Simulation summary

| formula | symmetry | method | result |
|---|---|---|---|
| Rb₂UPuSe₆ | Fm-3m | r2SCAN+rVV10 | shortest U–Se distance 2.66 angstrom; shortest Pu–Se distance 2.77 angstrom; shortest Rb–Se distance 3.84 angstrom |
| Sc6RhAg | I4/mmm | r2SCAN meta-GGA | shortest Sc–Ag distance 2.86 angstrom; shortest Sc–Rh distance 2.86 angstrom; d_NN(Sc–Sc) 3.21 angstrom |
| Ni₃RhGa₄ | R3 | r2SCAN meta-GGA | shortest Ni–Ga distance 2.41 angstrom; shortest Rh–Ga distance 2.46 angstrom |
| TlSrPO₄ | P2₁/m | r2SCAN+rVV10 | shortest P–O distance 1.54 angstrom; shortest Sr–O distance 2.47 angstrom; shortest Tl–O distance 2.68 angstrom |
| Zn2Fe(PO4)2·4H2O | P21/c | r2SCAN+U | shortest H–O distance 0.97 angstrom; shortest P–O distance 1.52 angstrom; shortest Zn–O distance 1.90 angstrom; shortest Fe–O distance 2.13 angstrom |
| Cs₂ZnTiS₄ | Fddd | r2SCAN+rVV10 | shortest Ti–S distance 2.26 angstrom; shortest Zn–S distance 2.34 angstrom; shortest Cs–S distance 3.58 angstrom |
| LiAc2CoO6 | I4/mmm | r2SCAN+U | shortest Co–O distance 1.84 angstrom; shortest Li–O distance 2.04 angstrom; shortest Ac–O distance 2.74 angstrom |
| Tl₃LaPu₂S₆ | C2/m | r2SCAN+rVV10 | shortest Pu–S distance 2.80 angstrom; shortest La–S distance 2.88 angstrom; shortest Tl–S distance 3.20 angstrom |
| Pd₂AsTe | P2₁/c | r2SCAN meta-GGA | shortest Pd–As distance 2.53 angstrom; shortest Pd–Te distance 2.67 angstrom |
| FeCoSi2 | P21 | r2SCAN meta-GGA | shortest Fe–Si distance 2.26 angstrom; shortest Co–Si distance 2.28 angstrom |
| Nb₂Co₇ | Fmmm | r2SCAN meta-GGA | d_NN(Co–Co) 2.23 angstrom; shortest Nb–Co distance 2.63 angstrom |
| Ca2IrCuAl | Imm2 | r2SCAN meta-GGA | shortest Ir–Al distance 2.45 angstrom; shortest Cu–Al distance 2.57 angstrom; shortest Ca–Cu distance 3.04 angstrom |
| LaScW₂C₃ | Cm | r2SCAN meta-GGA | shortest W–C distance 2.03 angstrom; shortest Sc–C distance 2.30 angstrom; shortest La–C distance 2.60 angstrom |
| CuNiF₄ | P2₁/c | r2SCAN+U | shortest Cu–F distance 1.88 angstrom; shortest Ni–F distance 1.99 angstrom |
| La₂ZnTi₃O₁₀ | I-4m2 | r2SCAN meta-GGA | shortest Ti–O distance 1.78 angstrom; shortest Zn–O distance 2.04 angstrom; shortest La–O distance 2.50 angstrom |
| Zr₂Rh₂Ag | P4/mbm | r2SCAN meta-GGA | shortest Zr–Rh distance 2.67 angstrom; shortest Rh–Ag distance 2.93 angstrom |
| Ba₃Y₂ReO₉ | P-3m1 | r2SCAN meta-GGA | shortest Re–O distance 1.92 angstrom; shortest Y–O distance 2.15 angstrom; shortest Ba–O distance 2.90 angstrom |
| Fe3Pt2 | Fdd2 | r2SCAN meta-GGA | shortest Fe–Pt distance 2.57 angstrom |
| Zr3Cu2In3 | P-62m | r2SCAN meta-GGA | shortest Zr–Cu distance 2.78 angstrom; shortest Cu–In distance 2.87 angstrom |
| C₁₃H₁₀Cl₂N₂O | C2/c | r2SCAN+rVV10 | shortest H–N distance 1.02 angstrom; shortest C–H distance 1.08 angstrom; shortest C–O distance 1.24 angstrom; d_NN(C–C) 1.39 angstrom; shortest C–Cl distance 1.74 angstrom |
| Li3PaSn2S6 | C2/m | r2SCAN meta-GGA | shortest Li–S distance 2.64 angstrom; shortest Pa–S distance 2.65 angstrom; shortest Sn–S distance 2.87 angstrom |
| Cr2P | Pnma | r2SCAN meta-GGA | shortest Cr–P distance 2.29 angstrom |
| KLaSiS₄ | P2₁ | r2SCAN+rVV10 | shortest Si–S distance 2.10 angstrom; shortest La–S distance 2.89 angstrom; shortest K–S distance 3.23 angstrom |
| NbZn₃Al₃ | R-3m | r2SCAN meta-GGA | d_NN(Al–Al) 2.73 angstrom; shortest Nb–Al distance 2.73 angstrom; d_NN(Zn–Zn) 2.73 angstrom |